Calculated properties

crystal, space group, system, method, remark, result
ZrSeS, P-31m, -, r2SCAN+rVV10, -, magnetic moment per atom 0.00 Bohr magnetons per atom
InSnF₇, #4, point defect Zr_In, "the study of a defect (r2SCAN+rVV10, against HSE06's band edges, with one trapped carrier's self-interaction removed)", -, ΔHf of the defect at EF = E_VBM + Eg/2 in its most favorable growth limit -1.92 eV
Mo₁₆Ru₁₉Ir₁₈Zn₂₇(100), #38, -, DFT (r2SCAN), "on the first side of (100), nearest to Ru", "E_ads(dissociated CH₄, adjacent fragments, r2SCAN) 0.19 eV"
Nb₂Ni₃Si, #166, -, DFT (r2SCAN), -, average volume per atom 12.9 Å³/atom